formula & symmetry & theory & result \\
\hline
tetragonal Cu$_{2}$YGdO$_{2}$Te$_{2}$ & P4mm & r2SCAN & unsigned on-site spin magnetic moment (Gd, w/ SOC) 6.83 μ_B \\
monoclinic Np$_{2}$MnRb$_{2}$S$_{6}$ & C2/m & r²SCAN+rVV10 & unsigned on-site spin magnetic moment (Mn, w/ SOC) 4.39 μ_B; unsigned on-site spin magnetic moment (Np, w/ SOC) 2.75 μ_B \\
monoclinic NpRb$_{2}$CsCl$_{6}$ & P2$_{1}$/c & r²SCAN+U & unsigned on-site spin magnetic moment (Np, w/ SOC) 3.57 μ_B; net spin moment μ$_{S}$ from a spin-orbit calculation 3.88 μB per formula unit \\
orthorhombic NpCrTl$_{2}$O$_{8}$ & Cmmm & r2SCAN & unsigned on-site spin magnetic moment (Cr, w/ SOC) 1.65 μ_B; unsigned on-site spin magnetic moment (Np, w/ SOC) 0.99 μ_B \\
Co14NiPt & Amm2 & r2SCAN & unsigned on-site spin magnetic moment (Co, w/ SOC) 1.93 μ_B; unsigned on-site spin magnetic moment (Ni, w/ SOC) 0.78 μ_B; unsigned on-site spin magnetic moment (Pt, w/ SOC) 0.41 μ_B; net spin moment μ$_{S}$ from a spin-orbit calculation 26.20 μB per formula unit \\
orthorhombic UAgBa$_{2}$S$_{5}$ & Cmc2$_{1}$ & r²SCAN+rVV10 & unsigned on-site spin magnetic moment (U, w/ SOC) 1.08 μ_B \\
monoclinic Au$_{2}$CoF$_{8}$ & C2/m & r²SCAN+U+rVV10 & unsigned on-site spin magnetic moment (Co, w/ SOC) 2.96 μ_B; net spin moment μ$_{S}$ from a spin-orbit calculation 3.71 μB per formula unit \\
orthorhombic CuBiAgO$_{4}$ & Imma & r2SCAN & unsigned on-site spin magnetic moment (Cu, w/ SOC) 0.63 μ_B; net spin moment μ$_{S}$ from a spin-orbit calculation 0.99 μB per formula unit \\
monoclinic PuAgLiS$_{3}$ & P2$_{1}$/m & r2SCAN & unsigned on-site spin magnetic moment (Pu, w/ SOC) 3.85 μ_B \\
RuPt4 & I4/m & r2SCAN & unsigned on-site spin magnetic moment (Ru, w/ SOC) 0.53 μ_B; net spin moment μ$_{S}$ from a spin-orbit calculation 0.77 μB per formula unit \\
triclinic OsCuAc$_{2}$O$_{8}$ & P-1 & r2SCAN & unsigned on-site spin magnetic moment (Cu, w/ SOC) 0.35 μ_B \\
CuAmOS & P4/nmm & r2SCAN & unsigned on-site spin magnetic moment (Am, w/ SOC) 5.22 μ_B; net spin moment μ$_{S}$ from a spin-orbit calculation 5.84 μB per formula unit \\
triclinic Pd$_{2}$HgKF$_{8}$ & P-1 & r2SCAN & unsigned on-site spin magnetic moment (Pd, w/ SOC) 0.29 μ_B; net spin moment μ$_{S}$ from a spin-orbit calculation 0.96 μB per formula unit \\
trigonal PuMgRbBr$_{6}$ & P-31c & r²SCAN+rVV10 & unsigned on-site spin magnetic moment (Pu, w/ SOC) 4.64 μ_B; net spin moment μ$_{S}$ from a spin-orbit calculation 4.86 μB per formula unit \\
rhombohedral ZnIr$_{2}$Ba & R3m & r2SCAN & unsigned on-site spin magnetic moment (Ir, w/ SOC) 0.34 μ_B; net spin moment μ$_{S}$ from a spin-orbit calculation 0.65 μB per formula unit \\
cubic Cu$_{6}$BiO$_{8}$ & Fm-3m & r2SCAN & unsigned on-site spin magnetic moment (Cu, w/ SOC) 0.54 μ_B; unsigned on-site spin magnetic moment (O, w/ SOC) 0.15 μ_B \\